{"compound": "Sc4GeS3", "space_group": "I4/mmm", "method": "r2SCAN", "mean Bader charge on scandium atoms [e]": 1.64, "mean Bader charge on germanium atoms [e]": -1.90, "mean Bader charge on sulfur atoms [e]": -1.56}